DFT results

PBEsol gives Y2CaO4 [Fd-3m] (remark: without LO-TO splitting) an ω_max(Γ) of 551 cm-1. PBEsol gives NiIr3Co [Cm] a bulk modulus K of 315 GPa. HSE06 gives GeIBr [C2/m] a theoretical minimum direct energy gap of 2.737 eV. PET-OMat-S+D3(BJ) (machine-learned potential) gives ordered In0.4Al0.2Ga0.4P0.8As0.2 [Cm] a longitudinal wave speed c_L in a polycrystal of 5.310 km s⁻¹, a transverse sound velocity v_t of the polycrystalline aggregate of 2.969 km s⁻¹ and a θ_D from elastic constants of 347.6 K. PBEsol predicts that Ba2Zn2SiPb [Amm2] has a DOS within ~0.4 eV of E_F of 0.426 states/eV per atom. PBEsol gives HgZnMg4O6 [C2/m] an electron band mass of 0.26 m₀. MACE-MPA-0 (machine-learned potential) gives Pb2MgSnSe4 [P2/m] (on the lattice of Pb2CdSnSe4) a wavenumber of the lowest-lying optical phonon at the Brillouin zone centre (negative if imaginary) of 24.77 cm-1. PBEsol predicts that Li2NaSb [R3m] has a bulk modulus K of 19 GPa. r2SCAN predicts that gallium sesquioxide [Pnnm] has a theoretical band-gap energy of 2.13 eV. When Ga2O3 (β, monoclinic) is measured, the band gap is 4.6 eV (direct, approximate). r²SCAN+SOC predicts that TiNb2C3 [Immm] has a formation enthalpy of -0.84 eV per atom. LDA predicts that MnAl [Pm-3m] (-1% biaxial strain in the (111) plane) (remark: without LO-TO splitting) has an ω_max(Γ) of 369 cm-1. LDA gives GaCsH2 [Cmcm] a theoretical band-gap energy of 0.80 eV. SevenNet-l3i5 (machine-learned potential) gives K2PF5 [I4mm] an atomic volume of 17.6 Å3/atom. PBEsol+D3(BJ) predicts that ZnBa2Ge [Amm2] has an atomic volume of 30.6 Å3/atom. r2SCAN predicts that GaIn2N3 [P3m1] has an atomic volume of 14.2 Å3/atom. HSE06 gives PdAuAgIn [I-4m2] (-3.6% biaxial strain in the (100) plane, other dimensions held) a theoretical band-gap energy of 0.00 eV. rSCAN predicts that tricalcium diantimonide [P-3m1] (remark: doubtful: it relaxed to a cell whose proportions differ from the given one's by over 8%) has an atomic volume of 34.1 Å3/atom. PET-OMat-S (machine-learned potential) predicts that LaIr3Pt2 [P6/mmm] (remark: without LO-TO splitting) has an ω_max(Γ) of 208 cm-1. HSE06 gives AlGa2P3 [C222_1] a theoretical band-gap energy of 2.31 eV. HSE06+D3(BJ) predicts that ZrTaSeTe3 [P3m1] (+1% biaxial strain in the (0001) plane) has a theoretical band-gap energy of 0.00 eV. r2SCAN gives ordered RbLiCdSe1.5S0.5 [C2] a static relative permittivity of 10.3. PBEsol gives Pb3Sn2Si3 [Cmm2] ((001) plane strained biaxially by -0.5%) a theoretical band-gap energy of 0.00 eV. r2SCAN predicts that PtRu5 [P-62m] has a DOS within ~0.2 eV of E_F of 0.850 states/eV per atom, a direction-averaged Drude plasma frequency of 5.084 eV, a Drude plasma frequency for light polarized in the basal plane of 4.167 eV, a c-axis Drude plasma frequency of 6.544 eV, a direction-averaged ρλ of 9.258 10⁻¹⁶ Ω m² and a bulk resistivity × MFP, basal plane of 13.15 10⁻¹⁶ Ω m². MS2 gives ordered In0.25Al0.75Sb0.5P0.5 [P3m1] an atomic volume of 26.0 Å3/atom.